DFT results

rhombohedral NiIn6Hf(BO3)8 (R-3) was studied in DFT-r2SCAN, where its shear modulus μ equals 79 GPa and its elastic modulus equals 205 GPa. trigonal Pt3AgSn4 (P-3m1) was studied in DFT-r2SCAN, where its shear modulus μ equals 32 GPa and its elastic modulus equals 88 GPa.